First-principles data

1. otherwise H-covered Ge(001)-2×1, reaction SiH2Cl2(g) → SiH2Cl* + Cl* (dissociative adsorption; SiH2Cl goes to the Ge atom and Cl to the Sn atom) at neighbouring atoms of two dimers in one row (bare Ge and bare Sn), 2.56 nm² cell: r2SCAN+rVV10 (remark: not checked against measurements) adsorption energy of the reactant before it reacts (negative values mean binding) -0.51 eV, product energy referenced to the separated reactants -1.67 eV
2. clean GaP(110), reaction As(CH3)3(g) → As(CH3)2* + CH3* (dissociative adsorption; As(CH3)2 goes to the P atom and CH3 to the Ga atom) at two bonded surface atoms (bare Ga and bare P), 1.25 nm² cell: rev-vdW-DF2//r2SCAN+rVV10 (remark: not checked against measurements) ΔE_ads of the pre-reaction complex (negative when bound) -1.09 eV, final-state energy referenced to the separated reactants -1.12 eV
3. Ge(111), with one H on each top Ge atom, etch step (*Ge)SiCl3 + HF(g) → *GeH + SiCl3F(g) (HF breaking the last Si-Ge back bond), 1.25 nm² cell: rev-vdW-DF2//r2SCAN+rVV10 (remark: not checked against measurements) ΔE_ads prior to reaction (< 0 when bound) -0.19 eV, reaction energy from separated reactants to separated products -0.65 eV, energy of reaction from infinitely separated reactants to surface-bound products prior to desorption -0.89 eV, desorption energy E_des of the volatile product 0.24 eV
4. 4H-SiC(0001) fully terminated by OH on the top-layer Si atoms, one per atom, reaction O-H* + AlMe3 → O-AlMe2* + CH4 (first ligand exchange), lateral cell size 0.98 nm²: HSE06-D3(BJ)//r2SCAN+rVV10 (remark: not checked against measurements; on the hexagonally stacked one of this polytype's two terraces) ΔE_ads of the pre-reaction complex (negative when bound) -0.82 eV, reaction energy from separated reactants to separated products -2.37 eV, net energy change for adsorption plus surface reaction, starting from separated reactants and excluding product desorption -2.54 eV, volatile by-product desorption energy 0.17 eV
5. low-cristobalite SiO2(101) with 4.9 single silanol groups per square nanometre, reaction O-Ni(acac)* + NH3 → O-Ni(NH2)* + Hacac (co-reactant's ligand exchange; following O-H* + Ni(acac)2 → O-Ni(acac)* + Hacac; the grafted Ni is bonded to one O and one OH of the surface), lateral cell area of 1.63 nm²: r2SCAN+rVV10 (remark: not checked against measurements) adsorption energy of the reactant before it reacts (negative values mean binding) -1.09 eV, overall reaction energy at the best site found, separated reactants to separated products 1.45 eV
6. Si0.5Ge0.5(100)-(2×1), with one H on each dimer atom, etch step (*Si)Si(OH)3 + H2O(g) → *SiH + Si(OH)4(g) (H2O breaking the last Si-Si back bond; once the site has reacted with 2 H2O), at the Si that starts bonded to O at 1.63, O at 1.64, O at 1.64 and Si at 2.35 Å, whose 2.35 Å bond breaks, 1.22 nm² cell: HSE06-D3(BJ)//r2SCAN+rVV10 with a ωB97M-V cluster correction (remark: not checked against measurements; one random arrangement of the alloy) ΔE_ads prior to reaction (< 0 when bound) -0.40 eV
7. hydrogen-terminated GaN(000-1) surface, reaction GeH4(g) + H* → GeH3* + H2(g) (exchange with a surface group; the molecule's Ge atom gives one of its own H atoms to the leaving group, and takes the surface's) at a surface N atom, 0.75 ML H coverage, 1.05 nm² surface cell: rev-vdW-DF2//r2SCAN+rVV10 (remark: not checked against measurements) adsorption energy of the reactant before it reacts (negative values mean binding) -0.28 eV, reaction energy from separated reactants to separated products 0.06 eV, E_rxn with the gaseous product still adsorbed, relative to the separated reactants 0.04 eV, energy of desorption of the gaseous product 0.02 eV
8. hydroxylated α-Al2O3(0001), with 5.1 terminal OH and 5.1 bridging OH per nm², reaction O-H* + InMe3 → O-InMe2* + CH4 (first ligand exchange), 1.37 nm² cell: RPBE//r2SCAN+rVV10 (remark: not checked against measurements) ΔE_ads of the pre-reaction complex (negative when bound) 0.21 eV, reaction energy from separated reactants to separated products -1.72 eV, net energy change for adsorption plus surface reaction, starting from separated reactants and excluding product desorption -1.16 eV
9. fluorinated bixbyite In2O3(111), with 3.4 F per nm², ligand transfer F* + Al(CH3)3 → CH3* + AlF(CH3)2, which hands CH3 to a top In atom (originally bonded to 3 O and 3 F; already with 1 CH3 in place of as many F), 1.78 nm² cell: rev-vdW-DF2//r2SCAN+rVV10 (remark: not checked against measurements; the reagent may bind far more strongly at the surface's O) ΔE_ads before reaction (negative if bound) -1.36 eV
10. Si(100)-(2×1), with one OH and one H on each dimer, and every OH on the same side of the row, reaction O-H* + Ta(NMe2)5 → O-Ta(NMe2)4* + HNMe2 (first ligand exchange), 1.18 nm² cell: rev-vdW-DF2//r2SCAN+rVV10 (remark: not checked against measurements) ΔE_ads of the pre-reaction complex (negative when bound) -0.85 eV, reaction energy from separated reactants to separated products -1.27 eV, reaction energy ΔE at the best site sampled, with reactants and products at infinite separation -1.59 eV, net energy change for adsorption plus surface reaction, starting from separated reactants and excluding product desorption -2.19 eV, volatile by-product desorption energy 0.93 eV
11. GaAs(110) surface terminated by one OH per top-layer Ga and one H per top-layer As, reaction O-H* + InMe3 → O-InMe2* + CH4 (first ligand exchange), lateral cell area of 1.35 nm²: HSE06-D3(BJ)//r2SCAN+rVV10 (remark: not checked against measurements) adsorption energy of the reactant before it reacts (negative values mean binding) -1.13 eV, reaction energy from separated reactants to separated products -1.67 eV, E_rxn with the gaseous product still adsorbed, relative to the separated reactants -1.88 eV, energy of desorption of the gaseous product 0.21 eV
12. clean InAs(001)-β2(2×4), reaction Sb(CH3)3(g) → Sb(CH3)2* + CH3* (dissociative adsorption) at the two atoms of one dimer (bare As and bare As), topmost dimer, cell area 2.96 nm²: rev-vdW-DF2//r2SCAN+rVV10 (remark: not checked against measurements; the adsorbed state is at another site) adsorption energy of the reactant before it reacts (negative values mean binding) -0.86 eV
13. θ-TaN(0001), with a full layer of NH in the places of the next N, reaction N-Ta(NtBu)(NEt2)2* + H → N-Ta(NtBu)(NEt2)* + HNEt2 (ligand's removal by a hydrogen atom; following N-H* + Ta(NtBu)(NEt2)3 → N-Ta(NtBu)(NEt2)2* + HNEt2; the grafted Ta is bonded to one N of the surface), 0.89 nm² cell: r2SCAN+rVV10 (remark: not checked against measurements; its electronic state is in doubt) adsorption energy of the reactant before it reacts (negative values mean binding) -1.16 eV, reaction energy from separated reactants to separated products -2.21 eV, overall reaction energy at the best site found, separated reactants to separated products -2.26 eV, E_rxn with the gaseous product still adsorbed, relative to the separated reactants -3.12 eV, energy of desorption of the gaseous product 0.91 eV
14. α-AlF3 (11-20), ligand transfer F* + AlCl(CH3)2 → CH3* + AlFCl(CH3), which hands CH3 to a top Al atom (originally bonded to 5 F), A = 1.39 nm² per surface cell: r2SCAN+rVV10 (remark: not checked against measurements) ΔE_ads before reaction (negative if bound) -2.40 eV, reaction energy from the separated reactants to the separated products -0.14 eV, energy change from the separated reactants to the products as adsorbed, desorption not included -2.60 eV, ΔE_des of the gaseous product 2.47 eV
15. clean ZnO(10-10) (wurtzite), reaction GaMe3 → GaMe2* + Me* (dissociative adsorption), lateral cell area of 1.34 nm²: rev-vdW-DF2//r2SCAN+rVV10 (remark: not checked against measurements) adsorption energy of the reactant before it reacts (negative values mean binding) -1.48 eV, product energy referenced to the separated reactants -1.55 eV
16. β-Si3N4(0001) terminated with 6.0 NH2 and 6.0 NH groups per nm², reaction N-H* + GeF4 → N-GeF3* + HF (first ligand exchange), lateral cell size 1.50 nm²: HSE06-D3(BJ)//r2SCAN+rVV10 (remark: not checked against measurements) ΔE_ads of the pre-reaction complex (negative when bound) -1.42 eV, reaction energy from separated reactants to separated products -0.49 eV, net energy change for adsorption plus surface reaction, starting from separated reactants and excluding product desorption -0.70 eV, volatile by-product desorption energy 0.21 eV
17. β-ZrF4 (-111) facet, ligand transfer F* + Hhfac → hfac* + HF, which hands hfac to a top Zr atom (originally bonded to 6 F), A = 1.80 nm² per surface cell: HSE06-D3(BJ)//r2SCAN+rVV10 (remark: not checked against measurements) ΔE_ads before reaction (negative if bound) -0.88 eV, reaction energy from the separated reactants to the separated products -0.17 eV, energy change from the separated reactants to the products as adsorbed, desorption not included -0.08 eV, ΔE_des of the gaseous product -0.09 eV
18. clean (110) facet of GaSb, etch step *Ga + *SbH2 + HBr(g) → *Ga-Br + SbH3(g) (HBr turning SbH2 into SbH3; once the site has reacted with 2 HBr), 1.58 nm² slab model: HSE06-D3(BJ)//r2SCAN+rVV10 (remark: not checked against measurements) ΔE_ads prior to reaction (< 0 when bound) -0.61 eV, reaction energy from separated reactants to separated products 0.89 eV, energy of the separated products relative to the separated reactants for the best site found -0.19 eV, energy of reaction from infinitely separated reactants to surface-bound products prior to desorption -0.23 eV
19. clean m-HfO2(-111), etch step *HfCl + HCl(g) → *HfCl-Cl + H (on 1 O), where Cl is shared with Hf (HCl splitting its H-Cl bond; once the site has reacted with 1 HCl), A = 1.31 nm² per surface cell: r2SCAN+rVV10 (remark: not checked against measurements) ΔE_ads before reaction (negative if bound) -0.80 eV
20. HfF4(100) with a single HfF4 unit added, ligand transfer F* + Sn(acac)2 → acac* + SnF(acac), which hands acac to the added Hf atom (originally bonded to 6 F), A = 1.52 nm² per surface cell: rev-vdW-DF2//r2SCAN+rVV10 (remark: not checked against measurements) ΔE_ads before reaction (negative if bound) -1.43 eV, reaction energy from the separated reactants to the separated products -0.97 eV, energy change from the separated reactants to the products as adsorbed, desorption not included -2.19 eV, ΔE_des of the gaseous product 1.22 eV, energy of reaction from isolated reactants to desorbed products, with the surface in its most stable structure found -1.22 eV